DFT results

Compound & System & Method & Shortest bond from adsorbate F to surface Mg [Å] & Shortest bond from adsorbate B to surface O [Å] & Largest change in B-F bond length on adsorption [Å] \\
\hline
BF$_{3}$/MgO(100), clean surface & molecular adsorption, coverage 0.71 nm⁻² & r²SCAN+rVV10 & 2.06 & 1.46 & 0.119 \\